We ran HSE06 on r2SCAN geometries on an O atom (bonded to 2 In and 1 Zn; 2.76 Å from the defect) at an O vacancy (charge +2; the missing O was bonded to 2 In and 1 Ga; nearest metals In at 2.6 Å, In at 2.6 Å, Zn at 2.8 Å, In at 2.9 Å and Ga at 3.1 Å) in amorphous InGaZnO4 (cooled at 270 K/ps) (remark: such values missed their lab check; a learned potential made the glass) and found that its ¹⁷O quadrupolar coupling constant C_Q is 6.15 MHz.